Task: estimate the HSE06 hybrid DFT result for Zn2FeRh3O8 [R-3m].
Answer: max abs(m) in Fe atomic spheres 4.06 μ_B